bare RuAl(110), surface Ru atom (bonded to 6 Al and 4 Ru, and to 2 C of the adsorbate; 0.2 Å above the adsorbate-free surface's top heavy atom) beside reacted tricarbonyl(2,3-dimethylbutadiene)ruthenium (split into C8H10O2Ru (on Al and Ru) and CO (on Ru)), coverage 1.00 per nm²
functional: PBEsol ΔSCF on r²SCAN+rVV10 geometries
remark: its lab check passed, but had no case like this; other products may be lower
Ru 3d5/2 binding energy shift relative to the substrate peak: 0.67 eV